{"formula": "Mg3Zn3Sb4", "sg": "P3m1", "xc": "DFT (r2SCAN)", "mass density [g cm⁻³]": 5.22, "formation energy with respect to competing phases [meV per atom]": 22, "crystal binding energy relative to isolated atoms [eV/atom]": 2.24, "total density of states (TDOS) at EF [per eV per atom]": 0.09}
{"formula": "Mo2VTiO6", "sg": "R3, #146", "case": "start: r²SCAN", "xc": "spin-polarised G₀W₀@r2SCAN (with PBEsol+U's spin-orbit coupling added)", "fundamental gap from one-shot GW on top of r2SCAN with SOC included [eV]": 1.05, "exchange splitting of the conduction band edge from G0W0 on top of r2SCAN including spin-orbit coupling [eV]": 0.25, "energy of the lowest unoccupied d level above the conduction band minimum (G0W0 on r2SCAN, with SOC) [eV]": 0.00}